Calculated properties

r²SCAN+D4 run on gallium oxyhydroxide (GaO(OH)) (space group R3m, no. 160) finished: net magnetic moment μ = 0.00 Bohr magnetons per atom
r²SCAN+rVV10 run on Zr8Zn (space group P-62m) (remark: the magnetic order is undecided) finished: net magnetic moment μ = 0.23 Bohr magnetons per atom
r²SCAN+rVV10 run on Sc2PBr2 (space group P-3m1, no. 164) finished: net magnetic moment μ = 0.00 Bohr magnetons per atom
r²SCAN+rVV10 run on YTeCl (space group C2/m, no. 12) finished: net magnetic moment μ = 0.00 Bohr magnetons per atom